First-principles data

We ran HSE06 hybrid DFT on Ca2VO4 [I-42d] and found that its calculated min. direct gap is 2.84 eV. When TaMoB$_3$ (tantalum molybdenum boride) [Cmcm, orthorhombic] is calculated with r2SCAN meta-GGA, the R at λ = 450 nm is 53 %, the R at λ = 550 nm is 66 %, the R at λ = 633 nm is 69 % and the R at λ = 650 nm is 69 %.